When rhombohedral Ba2BN2Br (R-3m) is calculated with HSE, the calculated minimum vertical gap between the valence and conduction bands is 4.06 eV and the calculated energy gap including spin-orbit interaction is 3.34 eV. We ran r2SCAN+U on monoclinic Ca2NiTeO6 (P21/c) and found that its calculated minimum vertical gap between the valence and conduction bands is 3.28 eV and its calculated energy gap including spin-orbit interaction is 3.28 eV. We ran HSE on triclinic Na2TlMnCl8 (P-1) and found that its calculated minimum vertical gap between the valence and conduction bands is 2.32 eV and its calculated energy gap including spin-orbit interaction is 2.30 eV. When monoclinic HfZrPt2Sn2 (Pm) is calculated with r²SCAN, the calculated minimum vertical gap between the valence and conduction bands is 1.08 eV and the calculated energy gap including spin-orbit interaction is 0.95 eV. When Ca2PbTeO6 (R3) is calculated with HSE, the calculated minimum vertical gap between the valence and conduction bands is 3.97 eV, the calculated energy gap including spin-orbit interaction is 3.69 eV and the calculated minimum direct band gap with spin-orbit coupling is 3.82 eV. We ran HSE on monoclinic Hg2PuF8 (C2) and found that its calculated minimum vertical gap between the valence and conduction bands is 3.69 eV. We ran HSE on tetragonal RbK2PaF8 (I-4m2) and found that its calculated minimum vertical gap between the valence and conduction bands is 6.76 eV, its calculated energy gap including spin-orbit interaction is 6.56 eV and its calculated minimum direct band gap with spin-orbit coupling is 6.56 eV. We ran GW (G0W0 from r2SCAN) on monoclinic TaMo2O8 (Cm) and found that its calculated minimum vertical gap between the valence and conduction bands is 2.10 eV, its calculated energy gap including spin-orbit interaction is 1.86 eV, its Z_VBM is 0.70 and its Z_CBM is 0.73. When orthorhombic Nd4GeO8 (Pnma) is calculated with HSE (remark: 4f levels left out), the calculated minimum vertical gap between the valence and conduction bands is 5.16 eV. We ran HSE on orthorhombic SrAl2Se4 (Cccm) and found that its calculated minimum vertical gap between the valence and conduction bands is 4.15 eV and its calculated energy gap including spin-orbit interaction is 4.06 eV. We ran HSE on triclinic BaTaV2O8 (P1) and found that its calculated minimum vertical gap between the valence and conduction bands is 2.02 eV and its calculated energy gap including spin-orbit interaction is 1.87 eV. We ran r2SCAN+rVV10 on tetragonal Cs5CuPoO2 (P4/mmm) and found that its calculated minimum vertical gap between the valence and conduction bands is 0.68 eV and its calculated energy gap including spin-orbit interaction is 0.64 eV.